Calculated properties

Compound; Symmetry; Theory; Result
CaYb(CN2)I2; Cm; r2SCAN shifted to the HSE06 gap+SOC; "refractive index at long wavelengths 1.96; electronic permittivity 3.83; refractive index at 589 nm 2.06; birefringence at long wavelengths 0.235; birefringence at 589 nm 0.277; onset of direct absorption at 1 per μm 2.64 eV"
C4H10CaN8O6; P-1, No. 2; r2SCAN+rVV10 shifted to the HSE06 gap; "refractive index at long wavelengths 1.77; electronic permittivity 3.12; refractive index at 589 nm 1.84; birefringence at long wavelengths 0.515; birefringence at 589 nm 0.661; onset of direct absorption at 1 per μm 2.93 eV"
sodium indium vanadium fluoride NaIn2VF6; R-3m, No. 166; r2SCAN+U shifted to the HSE06 gap; "refractive index at long wavelengths 1.78; electronic permittivity 3.15; refractive index at 589 nm 1.82; birefringence at long wavelengths 0.012; birefringence at 589 nm 0.012; Abbe number 27"
stannite Cu2MnSnSe4; I-42m; r2SCAN shifted to the HSE06 gap; "refractive index at long wavelengths 3.12; electronic permittivity 9.76; refractive index at 589 nm 3.07; birefringence at long wavelengths 0.172; birefringence at 589 nm 0.695; onset of direct absorption at 1 per μm 0.88 eV"
cubic perovskite AgNiF3; -; r2SCAN+U shifted to the HSE06 gap; "refractive index at long wavelengths 1.68; electronic permittivity 2.83; refractive index at 589 nm 1.71; Abbe number 41; onset of direct absorption at 1 per μm 4.31 eV; calculated onset above band gap 0.70 eV"
NaCo(CO3)(SO4); P1; r2SCAN+U shifted to the HSE06 gap; "refractive index at long wavelengths 1.74; electronic permittivity 3.02; refractive index at 589 nm 1.90; birefringence at long wavelengths 0.384; birefringence at 589 nm 0.652; onset of direct absorption at 1 per μm 2.40 eV"
Ba3SiO5 (tribarium silicate); I4/mcm, No. 140; r2SCAN shifted to the HSE06 gap; "refractive index at long wavelengths 1.84; electronic permittivity 3.40; refractive index at 589 nm 1.87; birefringence at long wavelengths 0.009; birefringence at 589 nm 0.010; Abbe number 47"
K2LiV5O14·5H2O; P-1, No. 2; r2SCAN shifted to the HSE06 gap; "refractive index at long wavelengths 1.97; electronic permittivity 3.90; refractive index at 589 nm 2.05; birefringence at long wavelengths 0.034; birefringence at 589 nm 0.042; Abbe number 17"